DFT results

orthorhombic Mo3Al2O12 by r²SCAN => percent change of axes for 1 percent of volume (a) 0.53, percent change of axes for 1 percent of volume (b) 0.20, percent change of axes for 1 percent of volume (c) 0.26
Cr2La3N6 in I4/mmm by r²SCAN => percent change of axes for 1 percent of volume (a) 0.32, percent change of axes for 1 percent of volume (c) 0.37
Ga6Ca5O14 in Cmc2_1 by r²SCAN => percent change of axes for 1 percent of volume (a) 0.33, percent change of axes for 1 percent of volume (b) 0.33, percent change of axes for 1 percent of volume (c) 0.34
SnMg2GeP4 in I-4 by r²SCAN => percent change of axes for 1 percent of volume (a) 0.32, percent change of axes for 1 percent of volume (c) 0.37
HgCu2SiSe3S in Cm by r²SCAN => percent change of axes for 1 percent of volume (a) 0.33, percent change of axes for 1 percent of volume (b) 0.29, percent change of axes for 1 percent of volume (c) 0.35
LaScSi in I4/mmm by r²SCAN => percent change of axes for 1 percent of volume (a) 0.33, percent change of axes for 1 percent of volume (c) 0.34
Sc3As2S in Immm by r²SCAN => percent change of axes for 1 percent of volume (a) 0.33, percent change of axes for 1 percent of volume (b) 0.33, percent change of axes for 1 percent of volume (c) 0.34
CdTi2C in P6_3/mmc by r²SCAN => percent change of axes for 1 percent of volume (a) 0.29, percent change of axes for 1 percent of volume (c) 0.42
Ba2Mg2B2TeO10 in Cmce by r²SCAN => percent change of axes for 1 percent of volume (a) 0.51, percent change of axes for 1 percent of volume (b) 0.26, percent change of axes for 1 percent of volume (c) 0.23
tetragonal YOF in P4/nmm by r²SCAN => percent change of axes for 1 percent of volume (a) 0.31, percent change of axes for 1 percent of volume (c) 0.37
CdNa4P2 in R-3m by r2SCAN+rVV10 => percent change of axes for 1 percent of volume (a) 0.37, percent change of axes for 1 percent of volume (c) 0.27
Sc2Au2Sn in P4/mbm by r²SCAN => percent change of axes for 1 percent of volume (a) 0.29, percent change of axes for 1 percent of volume (c) 0.42